DFT results

GeSi2 (space group P3m1), ε = -3% along [0001], all other strain components zero by PET-OMat-S (machine-learned potential) (remark: without LO-TO splitting) -> highest Γ-point phonon frequency 495 cm⁻¹
LaYO3 (space group P3m1) by LDA (remark: without LO-TO splitting) -> highest Γ-point phonon frequency 512 cm⁻¹
CSi3 (space group R3m) by CHGNet 0.3.0 (machine-learned potential) (remark: without LO-TO splitting) -> highest Γ-point phonon frequency 679 cm⁻¹
ZrS2, sheet, +1.5% uniaxial strain along a shortest lattice vector by LDA (remark: without LO-TO splitting) -> highest Γ-point phonon frequency 346 cm⁻¹